First-principles data

According to r2SCAN, the (102) surface of ErZnAsO [P4/nmm] (ending in ZnO over As) (remark: 4f levels left out) has an occupied surface-state level above the bulk VBM of 0.44 eV and a mean of the two principal surface stresses (tension positive) of 1.4 N/m.
According to r2SCAN, the (001) surface plane of orthorhombic Y2WO6 [P212121] (top layer 2 O, then O) has an occupied surface-state level above the bulk VBM of 0.76 eV and a mean of the two principal surface stresses (tension positive) of 1.5 N/m.